Cd<sub>3</sub>ZnSe<sub>3</sub>Te (Pmm2) / Stillinger-Weber (force field) / bulk modulus B<sub>0</sub> 54 GPa
ErNiAs (F-43m) / PET-OMat-S (machine-learned potential) / bulk modulus B<sub>0</sub> 112 GPa
Hf<sub>4</sub>InC<sub>2</sub>Bi (P-6m2) / MACE-MPA-0 (machine-learned potential) / bulk modulus B<sub>0</sub> 137 GPa
TaTi<sub>5</sub>Pt<sub>2</sub> (P-4m2) / EAM (force field) / bulk modulus B<sub>0</sub> 141 GPa
ZrTiPd2Si2 (R3m) / DFT-PBEsol / bulk modulus B<sub>0</sub> 156 GPa
half-Heusler LiInSn / DFT (r2SCAN) / bulk modulus B<sub>0</sub> 40 GPa
Cs<sub>2</sub>CdPbO<sub>4</sub> (P1) / MACE-MPA-0 (machine-learned potential) / bulk modulus B<sub>0</sub> 65 GPa
Mo<sub>3</sub>Pd (Pm-3n), keeping the Nb<sub>3</sub>Pd lattice / DFT-PBEsol / bulk modulus B<sub>0</sub> 154 GPa
TaRh<sub>5</sub> (Cmmm) / DFT-PBEsol / bulk modulus B<sub>0</sub> 287 GPa
Hf4B2GeZn (P-6m2) / PET-MAD-S 1.6 (machine-learned potential) / bulk modulus B<sub>0</sub> 109 GPa
In<sub>2</sub>Ga<sub>3</sub>Al<sub>3</sub>N<sub>8</sub> (P3m1) / PET-OMat-S (machine-learned potential) / bulk modulus B<sub>0</sub> 159 GPa
Sc<sub>5</sub>PdAl<sub>4</sub> (P4/mmm), keeping the Sc<sub>5</sub>PdGa<sub>4</sub> lattice / DFT-PBEsol / bulk modulus B<sub>0</sub> 98 GPa